When ZnMnTaVO6 (space group No. 146) is calculated with r²SCAN, the net spin moment is 0.00 μB per atom.